DFT results

compound & system & theory & remark & result \\
\hline
a-CaMgSi$_{2}$O$_{6}$ & reaction Mg-O + NH3 → Mg-NH2 + H-O of one molecule with one Mg-O bond, at one 1.97 Å Mg–O bond chosen for a low-energy product, with the attacked Mg bonded to 4 O and the leaving O bonded to 1 Si and 2 Mg at 112° and 125° to the bond & PBE0-D3(BJ) on r2SCAN+rVV10 geometries & barely checked against measurements; a learned potential made the glass; other bonds change too; probably about 0.2 eV too low, to judge by coupled cluster on molecules; the search is unsure in glasses with a metal; the attacked bond doesn't fully break & relative TS energy ΔE$_{TS}$ (w.r.t. the gas-phase reactant and guest-free glass) 1.01 eV \\
a-As$_{2}$Se$_{3}$ & reaction As-As + HF → As-F + H-As of one molecule with one As-As bond, single 2.55 Å As–As bond, a low-TS choice, attacked As linked to 2 Se and 1 As, leaving As linked to 2 Se and 1 As at angles of 101° and 103° to the bond & r2SCAN+rVV10 & barely checked against measurements; a learned potential made the glass; other bonds change too; probably about 0.2 eV too low, to judge by coupled cluster on molecules; the highest of 3 saddles & relative TS energy ΔE$_{TS}$ (w.r.t. the gas-phase reactant and guest-free glass) 0.76 eV; activation energy relative to the molecule's lowest-energy state next to the bond 1.22 eV \\